Simulation summary

C24H12Cl4N4O2S8 [P-1, triclinic] by r²SCAN+rVV10 => formation energy 0.02 eV per atom
SrMg3Ni [Pm-3m] by r2SCAN meta-GGA => formation energy -0.04 eV per atom
Y3In2Al [Cmmm, orthorhombic] by r2SCAN meta-GGA => formation energy -0.54 eV per atom
ordered Ba1.5Ca1.5MnN4 [P212121, orthorhombic] by r2SCAN meta-GGA => formation energy -0.93 eV per atom
ordered Hf0.5Ti0.5In0.5Al0.5 [P4mm, tetragonal] by r2SCAN meta-GGA => formation energy -0.34 eV per atom
CaPd8Cu4 [I4/mmm, tetragonal] by r2SCAN meta-GGA => formation energy -0.25 eV per atom
Y4RhGa12 [Im-3m, cubic] by r2SCAN meta-GGA => formation energy -0.66 eV per atom
Sr6Ge2N [P21/c, monoclinic] by r2SCAN meta-GGA => formation energy -0.66 eV per atom
SrMg4Ir2 [P42/mnm] by r2SCAN meta-GGA => formation energy -0.29 eV per atom
KNa3RuO5 [C2/m] by r2SCAN meta-GGA => formation energy -1.54 eV per atom
CsAu2As [Cmcm, orthorhombic] by r²SCAN+rVV10 => formation energy -0.38 eV per atom
Cs3Rb3Zn2O5 [Cm, monoclinic] by r2SCAN meta-GGA => formation energy -1.36 eV per atom